Ga5AlP2NAs3 (Pm)
functional: PBE+D3(BJ)
remark: doubtful: it includes the strain energy of another functional's geometry
energy of mixing from Ga5AlP3As3 and Ga5AlN3As3 in the Pm structure: 36.29 meV/atom